Task: estimate the r2SCAN + spin-orbit coupling result for p-type conduction in hexagonal Dy(OH)3 (No. 176).
Answer: Seebeck coefficient at 600 K (doping 1e+18 per cm³) 639 μV/K, Seebeck coefficient at 600 K (doping 1e+19 per cm³) 442 μV/K, Seebeck coefficient at 600 K (doping 1e+20 per cm³) 252 μV/K and Seebeck coefficient at 600 K (doping 1e+21 per cm³) 115 μV/K

Q: What does r2SCAN meta-GGA give for CrB (Cmcm)?
A: The highest phonon frequency is 849 cm-1, the mean phonon frequency is 464 cm-1, the Debye temperature of the mean phonon frequency is 891 K, the widest phonon gap is 140 cm-1, the zero point energy is 86.4 meV/atom and the isochoric specific heat at 298 K is 0.529 J/(g K).

Q: What does r2SCAN meta-GGA give for Sr-hardystonite (Sr2ZnSi2O7)?
A: The highest polar longitudinal frequency is 1072 cm-1.

Task: estimate the r2SCAN meta-GGA result for KSH (No. 11) (remark: without LO-TO splitting).
Answer: highest zone-center phonon 2651 cm⁻¹